First-principles data

Al4NAs2P [Pmm2] by r²SCAN → computed band-gap energy 1.2 eV
BaS$_{3}$Ta [P6$_{3}$/mmc], (10-10) face, 11.7 Å thick layer by PBEsol (remark: doubtful) → electronic DOS in a window of about ±0.2 eV centered on the Fermi energy 0.297 states/eV per atom